## β-strontium cyanamide [R-3m, no. 166], (11-20) surface plane, 7.9 Å film
DFT-HSE06 results
electron affinity: 1.3 eV

## tetragonal HfWO₄ [I4₁md, no. 109], (110) surface plane, 9.6 Å film
mBEEF results
electron affinity: 4.4 eV

## SbS2 [C2/m], sheet, 4 layers
HSE06+D3 results
electron affinity: 3.4 eV

## trigonal Ra₂SrPo₃ [P-3m1, no. 164], (10-10) surface plane, 17.4 Å film
DFT-PBEsol results
electron affinity: 3.5 eV

## tetragonal PoGa₂Se₄ [I4/m, no. 87], (100) surface plane, 11.3 Å film
DFT-PBEsol results
electron affinity: 4.6 eV

## rhombohedral BaMoF₆ [R-3m, no. 166], (11-20) surface plane, 11.2 Å film
HISS results
electron affinity: 4.8 eV

## orthorhombic ScBiO₃ [Pnma, no. 62], (100) surface plane, 8.8 Å film
r²SCAN+D3(BJ) results
electron affinity: 3.2 eV

## tetragonal Cs₂IrClBr₅ [I4mm, no. 107], (100) surface plane, 3.7 Å film
DFT-HSE06 results
electron affinity: 5.5 eV

## rhombohedral ordered Mg₀.₄Cd₀.₂Zn₀.₄Se [R3m, no. 160], (11-20) surface plane, 4.1 Å film
DFT-PBEsol results
electron affinity: 3.5 eV

## orthorhombic SrHN [Cmcm, no. 63], (100) surface plane, 12.9 Å film
SCAN results
electron affinity: 1.2 eV

## monoclinic CaIrO₄ [P2₁/c, no. 14], (010) surface plane, 7.7 Å film
DFT-HSE06 results
remark: doubtful: this k-mesh is coarse for a metal
electron affinity: 4.9 eV

## monoclinic PdCuBr₆ [C2/m, no. 12], 2D sheet, 2 layers
HSE06+D3(BJ) results
electron affinity: 5.7 eV

## rhombohedral Pb₄CdSTe₄ [R-3m, no. 166], (11-20) surface plane, 8.8 Å film
DFT-HSE06 results
electron affinity: 3.5 eV

## orthorhombic SrNi₂ZnF₈ [Cmmm, no. 65], (100) surface plane, 10.2 Å film
r²SCAN+rVV10 results
electron affinity: 5.4 eV

## monoclinic In₂GaP₂Sb [Cm, no. 8], (010) surface plane, 4.2 Å film
DFT-r2SCAN results
electron affinity: 3.5 eV

## monoclinic ordered GaSe₀.₇₅S₀.₂₅ [Cm, no. 8], 2D sheet, 2 layers
r²SCAN+D3(BJ) results
remark: doubtful
electron affinity: 3.8 eV

## tetragonal ordered Mg₀.₅Cd₀.₂₅Zn₀.₂₅Se [I-42m, no. 121], (100) surface plane, 14.8 Å film
HISS results
electron affinity: 5.1 eV

## monoclinic zirconia (ZrO₂) [C2/m, no. 12], (010) surface plane, 16.3 Å film
HISS+SOC results
electron affinity: 1.9 eV
expt.: ZrO2 (phase not stated): electron affinity 2.07 eV

## rhombohedral zinc germanium nitride (ZnGeN₂) [R3m, no. 160], (11-20) surface plane, 6.4 Å film
DFT-PBEsol results
electron affinity: 4.9 eV

## orthorhombic sodium nickel oxide (NaNiO₂) [Pmmn, no. 59], (100) surface plane, 4.2 Å film
DFT-HSE06 results
electron affinity: 3.5 eV

## tetragonal ordered Mg₀.₅Hg₀.₂₅Zn₀.₂₅Se [I-42m, no. 121], (100) surface plane, 11.9 Å film
N12 results
electron affinity: 4.0 eV

## trigonal ordered Sr₀.₅Ca₀.₅ZnSn [P3m1, no. 156], (11-20) surface plane, 9.3 Å film
DFT-r2SCAN results
electron affinity: 3.3 eV

## InSeO3F [P21/m], (010) surface, 10.2 Å film
DFT (LDA) results
electron affinity: 4.8 eV

## InAlAsSb [Pmn21], (110) surface, 11.2 Å film
DFT-PBEsol results
electron affinity: 3.9 eV